DFT results

SrNiSb (P-6m2), wavelength: 633, thickness: 10
functional: r²SCAN
lowest of the three principal plasma energies: 1.83 eV
reflectance R at λ = 633 nm: 38 %
localised surface plasmon Q factor (−ε_1/ε_2) for 633 nm light: 0.00
L* value: 72
red–green coordinate a*: -11
yellowness (b*): 25